- NaMnH₃ (sodium manganese hydride) (space group R3̄m): r2SCAN+rVV10 formation energy -0.18 eV per atom
- RbPd₄S₂ (rubidium palladium sulfide) (space group Cmmm): r2SCAN+rVV10 theoretical density 7.07 g/cm3, signed distance to the hull of all other phases (positive above) 34 meV/atom, atomisation energy per atom 4.05 eV per atom, N(E_F) 0.78 per eV per atom